Q: What does HSE06 ΔSCF on r²SCAN+rVV10 geometries give for a C atom (in C7H9Ru; bonded to 2 H and 2 C) of the adsorbed product of the step O-H* + Ru(EtCp)(dmpd) → O-Ru(EtCp)* + Hdmpd (dmpd = 2,4-dimethylpentadienyl) on (101) surface of α-cristobalite SiO2 with a single-silanol density of 4.9 nm⁻² (surface coverage 0.61 nm⁻²) (remark: not checked against measurements; the product may have lower forms)?
A: The core-level C 1s binding-energy shift (relative to C bonded to 2 H and 2 C in gaseous Ru(EtCp)(dmpd)) is 0.18 eV.

Task: estimate the RPBE ΔSCF on r²SCAN+rVV10 geometries result for a C atom (in C2H6Ga; bonded to 3 H and Ga; one of 2 alike) of reacted GaMe3 (split into C2H6Ga (on O) and CH3 (on Mo)) on Mo(110), with half a layer of O in threefold hollows (2×1) (coverage 0.89 per nm²) (remark: not checked against measurements; other products may be lower).
Answer: C 1s core-level shift relative to C bonded to 3 H and Ga in gas-phase GaMe3, with the work function of the adsorbate-free surface added -0.68 eV

Q: What does PBEsol ΔSCF on r²SCAN+rVV10 geometries give for a C atom (in C6H18HfN3O3; bonded to 3 H and N; one of 5 alike) of the adsorbed product of the step O-Hf(NMe2)3* + O3 → O-Hf(NMe2)2(NMeCH2-OOOH)* (earlier: Hf(NMe2)4 binds at O-H and loses NMe2 as HNMe2) on hydroxylated monoclinic HfO2(-111) surface (2.3 terminal OH/nm², 2.3 bridging OH/nm²) (surface coverage 0.76 nm⁻²) (remark: not checked against measurements; the product may have lower forms)?
A: The C 1s XPS peak shift in binding energy, with C bonded to 3 H and one N in vapor-phase Hf(NMe2)4 set to zero is -0.81 eV.

Q: What does r²SCAN ΔSCF on r²SCAN+rVV10 geometries give for a C atom (in C6H5S; bonded to 2 C and S, and to Ru of the surface) of reacted PhSH (split into C6H5S (on Ru) and H (on Ru)) on Ru(0001) (clean surface) (surface coverage 0.99 nm⁻²) (remark: not checked against measurements; other products may be lower)?
A: The core-level C 1s binding-energy shift (relative to C bonded to 2 C and S in gaseous PhSH, after adding the adsorbate-free surface's work function) is -1.43 eV, the initial-state part of the C 1s shift (relative to C bonded to 2 C and S in gaseous PhSH, after adding the adsorbate-free surface's work function) is 1.43 eV and the final-state (screening) part of the C 1s shift (relative to C bonded to 2 C and S in gaseous PhSH, after adding the adsorbate-free surface's work function) is -2.86 eV.